Calculated properties

Formula	Symmetry	System	Functional	Remark	Result
Mg2Pd5Sb	Pbam, orthorhombic	-	isotropic Eliashberg theory in r²SCAN	-	T_c (iso. Eliashberg, r2SCAN) 0.0 K
La3ScSe6	R-3, rhombohedral	-	Boltzmann equation in r²SCAN+rVV10	-	off-diagonal fraction κ_OD/κ_L at 300 K (BTE, r2SCAN) 12.48 %; κ_L,max/κ_L,min at 300 K (r2SCAN, BTE) 1.40; lowest principal lattice thermal conductivity at 300 K from the phonon Boltzmann equation with r2SCAN force constants 1.45 W/mK; mean phonon Γ/ω at 300 K (r2SCAN BTE) 1.73 %; r²SCAN+rVV10 κ_l,avg at T = 300 K 1.84 W/mK
C3W2Y2	C2/m, monoclinic	-	the Boltzmann equation for a metal (r²SCAN, scaled by Ziman's formula, with PBEsol's spin-orbit correction)	-	electrical resistivity due to phonon scattering at 77 K in the Ziman approximation, using r2SCAN with any correction for spin-orbit interaction 2.64 micro-ohm cm
Ti7Ge3O20	Cmmm	-	r²SCAN	-	net spin moment 0.00 μB per atom
MgMo2O5	Cmcm, orthorhombic	-	r²SCAN+U	-	lowest optical phonon frequency ω_opt(Γ) 83 cm^-1
BiSbTe2	P3m1	-	r²SCAN	-	photon-energy span of the hyperbolic band 0.00 eV; chroma C* 2; L* colour parameter 86; a* (CIE 1976 L*a*b*) -2; colour coordinate b* 1; total solar absorptance of a smooth, flat surface 39 %
AlNiTh	P-62m, hexagonal	-	r²SCAN	-	photon-energy span of the hyperbolic band 0.00 eV; chroma C* 4; L* colour parameter 79.9; a* (CIE 1976 L*a*b*) 4; colour coordinate b* 0.0; minimum ħω_p over polarizations 2.21 eV
AgCuGeTe4Zn	I-4, tetragonal	-	HSE06	-	ω_max(Γ) in HSE06 without LO-TO splitting 229 cm^-1; IR intensity of the strongest mode (HSE06) 215 km/mol per formula unit; HSE06 total integrated infrared absorption intensity per unit volume 3.24 km/mol per Å³; fraction of the total IR intensity in the strongest line (HSE06) 29 %
Cu2HgS2Se2Si	C2, monoclinic	temperature: 600, carriers: electrons, doping: 19	r²SCAN	-	AMSET-calculated n-type mobility at 600 K along the axis with the second-highest mobility 139 cm² V⁻¹ s⁻¹; Fröhlich scattering fraction for electrons in the impurity-free crystal at 600 K 95 %; polar optical phonon scattering rate of electrons in the pure crystal at 600 K 75.3 per ps; AMSET-calculated mobility at 600 K for an electron concentration of 10¹⁹ cm⁻³ 95 cm² V⁻¹ s⁻¹; electrical conductivity at an electron concentration of 10¹⁹ cm⁻³ and 600 K (AMSET) 153 S/cm; (S²σ)_max along the best-performing axis (n-type, T = 600 K, AMSET) 4.9 μW/(cm K²)
LaSnO	P4/nmm	(101) surface	r²SCAN+rVV10	-	vacuum work function 3.32 eV
Be4Te3Se	I-42m	temperature: 900, bands: hse06, carriers: electrons, doping: 19	strained cells' stresses (r²SCAN+rVV10)	-	longitudinal elastic stiffness given to AMSET 126 GPa
S2Sb2Te	R-3m, rhombohedral	-	r²SCAN+rVV10	-	net spin moment 0.00 μB per atom
Al2Se2S	Imm2	(130) surface	r²SCAN	-	ionization potential 6.64 eV
MnNiP	Pnma	-	r²SCAN	-	volume 11.9 Å^3/atom
niobium tin carbide MAX phase	P63/mmc, hexagonal	-	r²SCAN	-	RMS Fermi velocity v_F,rms 6.66 10⁵ m/s
(100)-oriented AlCo6Mn5 surface	Cmmm, orthorhombic	-	r²SCAN	-	vacuum work function 4.45 eV
As3O8Tl	P-3, trigonal	-	Boltzmann equation in r²SCAN	-	off-diagonal fraction κ_OD/κ_L at 300 K (BTE, r2SCAN) 23.45 %; κ_L,max/κ_L,min at 300 K (r2SCAN, BTE) 3.66; lowest principal lattice thermal conductivity at 300 K from the phonon Boltzmann equation with r2SCAN force constants 0.43 W/mK; mean phonon Γ/ω at 300 K (r2SCAN BTE) 7.96 %; Tr(κ_L)/3 at 300 K from DFT (r2SCAN) and the Boltzmann transport equation 1.19 W/mK; direction-averaged κ_L (r2SCAN, 300 K, 20 nm grains) 1.1 W/mK
HoLiSe2	R-3m, rhombohedral	-	HSE06	4f levels left out	computed direct band gap 3.66 eV; computed electronic band gap E_g with SOC included 2.26 eV
Rb2W2O7 (rubidium ditungstate)	P21/c, monoclinic	temperature: 300	Boltzmann equation in PBEsol	-	directionally averaged lattice thermal conductivity κ_l at 300 K from the phonon BTE with PBEsol force constants 2.12 W/mK; lowest directional κ_L at 300 K from the PBEsol phonon Boltzmann transport equation 0.58 W/mK; ratio of κ_ph in the most conductive direction to that in the least conductive (300 K, Boltzmann equation, PBEsol) 6.24; mean frequency-normalised phonon broadening at 300 K from Boltzmann transport with the PBEsol functional 3.32 %; relative contribution of phonon coherences to the lattice thermal conductivity at 300 K (BTE, PBEsol) 14.48 %
(100)-oriented antiperovskite CEr3Tl surface	-	-	r²SCAN	-	specific surface energy 1.32 J/m²
Nb3Sb2Te5	I-43m, cubic	-	HSE06	-	computed direct band gap 1.49 eV
As2CuIn3Se2	P-4m2, tetragonal	-	r²SCAN+rVV10	-	ΔH_f -0.44 eV atom⁻¹
GePbS3	P21/c, monoclinic	-	HSE06, with r²SCAN's spin-orbit correction	-	computed photodiode E_g 2.65 eV
CoGe2 (cobalt digermanide)	Cmce, orthorhombic	-	PBEsol	-	net spin moment 0.00 μB per atom